- Np (Pnma, orthorhombic): r²SCAN mean net atomic charge of Np from Bader analysis 0.00 e
- CrMg2Pt9 (P4/mmm, tetragonal): r²SCAN mean net atomic charge of Mg from Bader analysis 1.66 e, mean net atomic charge of Cr from Bader analysis 1.21 e, mean net atomic charge of Pt from Bader analysis -0.50 e
- AuHfMgPd (F-43m, cubic): r²SCAN mean net atomic charge of Mg from Bader analysis 1.59 e, mean net atomic charge of Hf from Bader analysis 1.76 e, mean net atomic charge of Pd from Bader analysis -1.48 e, mean net atomic charge of Au from Bader analysis -1.87 e
- FeGa2Sc (Pnma, orthorhombic): r²SCAN mean net atomic charge of Sc from Bader analysis 1.51 e, mean net atomic charge of Fe from Bader analysis -0.17 e, mean net atomic charge of Ga from Bader analysis -0.67 e
- HBO2 (P21/c): r²SCAN+rVV10 mean net atomic charge of H from Bader analysis 0.67 e, mean net atomic charge of B from Bader analysis 2.44 e, mean net atomic charge of O from Bader analysis -1.55 e
- InLa2Mg3Ni2 (Cm, monoclinic): r²SCAN mean net atomic charge of La from Bader analysis 1.09 e, mean net atomic charge of Mg from Bader analysis 1.09 e, mean net atomic charge of Ni from Bader analysis -2.19 e, mean net atomic charge of In from Bader analysis -1.07 e
- AsCr2 (P-62m, hexagonal): r²SCAN mean net atomic charge of Cr from Bader analysis 0.70 e, mean net atomic charge of As from Bader analysis -1.39 e
- Ag3YZn (P21/m, monoclinic): r²SCAN mean net atomic charge of Y from Bader analysis 1.72 e, mean net atomic charge of Ag from Bader analysis -0.51 e, mean net atomic charge of Zn from Bader analysis -0.20 e
- CrB-type HfPt: r²SCAN mean net atomic charge of Hf from Bader analysis 1.85 e, mean net atomic charge of Pt from Bader analysis -1.85 e
- TiGeVO6 (P42nm): r²SCAN+U mean net atomic charge of Ti from Bader analysis 2.43 e, mean net atomic charge of Ge from Bader analysis 2.57 e, mean net atomic charge of V from Bader analysis 2.26 e, mean net atomic charge of O from Bader analysis -1.21 e
- Ca2MgO6Rh (P21/c, monoclinic): r²SCAN mean net atomic charge of Ca from Bader analysis 1.61 e, mean net atomic charge of Mg from Bader analysis 1.76 e, mean net atomic charge of Rh from Bader analysis 2.00 e, mean net atomic charge of O from Bader analysis -1.16 e
- Cu3MgScSe4 (P-43m, cubic): r²SCAN mean net atomic charge of Cu from Bader analysis 0.33 e, mean net atomic charge of Mg from Bader analysis 1.67 e, mean net atomic charge of Sc from Bader analysis 1.64 e, mean net atomic charge of Se from Bader analysis -1.07 e